Simulation summary

r2SCAN run on SrCa2Pt8Pd (C2/m), neutral Pt_Ca, 36-atom simulation cell, with respect to the elemental phases finished: defect formation energy = 3.48 eV
r2SCAN run on La3Ag2Al7 (R-3m) finished: volume = 21.1 Å³ per atom